{"compound": "SnSi2O6", "space_group": "C222", "system": "on the lattice of GeSi2O6", "method": "PBE0@PBE", "theoretical E_g [eV]": 5.97}
{"compound": "Mg2HfZrO6", "space_group": "Fm-3m", "method": "PBEsol", "theoretical E_g [eV]": 0.80}
{"compound": "Ba2CdTeS6", "space_group": "I4/m", "system": "at 1.5 GPa", "method": "PBEsol", "theoretical E_g [eV]": 0.00}
{"compound": "AsSSe2Tl3", "space_group": "Cm", "system": "at 2 gigapascals", "method": "GLLB-SC", "theoretical E_g [eV]": 0.68}
{"compound": "cubic sodium metaniobate", "experiment": "optical gap = 3.29 eV (cubic, powder, polymerised gel synthesis, UV-visible absorption)", "method": "PBEsol", "theoretical E_g [eV]": 1.62}
{"compound": "WMo2ReS8", "space_group": "P3m1", "system": "+1.5% shear strain between [1-100] and [11-20]", "method": "PBE", "theoretical E_g [eV]": 0.00}
{"compound": "ordered Ta0.25Nb0.75P", "space_group": "P1", "system": "ordering with P1 symmetry, 44% of pairs unlike", "method": "PBE", "theoretical E_g [eV]": 0.00}
{"compound": "ordered SrZr0.5Ti0.5O3", "space_group": "I4/m", "system": "(110) plane strained biaxially by +3%", "method": "HSE06", "theoretical E_g [eV]": 3.88}
{"compound": "ZrS2 (zirconium disulphide)", "system": "two-dimensional structure, uniaxial strain of +1.5% parallel to the shortest primitive vector", "method": "GFN1-xTB (tight binding)", "theoretical E_g [eV]": 1.05}
{"compound": "AgCu3Ta2", "space_group": "P3m1", "method": "optB86b-vdW", "theoretical E_g [eV]": 0.00}
{"compound": "Nb3Ni4Si4W", "space_group": "Pm", "system": "(001) plane strained biaxially by -2.4%", "method": "r2SCAN", "theoretical E_g [eV]": 0.00}
{"compound": "C2SiW", "space_group": "P3m1", "system": "applied [1-100]–[0001] shear of +4.5%", "method": "LAK", "theoretical E_g [eV]": 0.00}